Simulation summary

formula, theory, remark, single-path hopping rate in the most favorable direction at 25 °C [s⁻¹], single-path hopping rate in the most favorable direction at 100 °C [s⁻¹], single-path hopping rate in the most favorable direction at 250 °C [s⁻¹], single-path hopping rate in the most favorable direction at 400 °C [s⁻¹]
one adsorbed Rh atom on an Cu(110) substrate, transition-state theory on RPBE with r²SCAN+rVV10's prefactor, the same calculation in r2SCAN+rVV10 missed its lab check on barriers, 900000, 1.8e+07, 5.2e+08, 3.4e+09